{"compound": "Ru solute at the Σ9 (114)[1-10] STGB in bcc W", "system": "substituting for W, 2.35 solute atoms per nm²", "method": "PBEsol + SOC + Landauer transport", "remark": "the same calculation in r2SCAN missed its lab check on pure metals' clean boundaries; may not be converged", "specific resistance added to the clean boundary's [fΩ m²]": 0.060, "specific resistance [fΩ m²]": 1.66, "mean electron reflection probability [%]": 57.3, "Landauer conductance per area [×10¹⁵ S/m²]": 0.3448}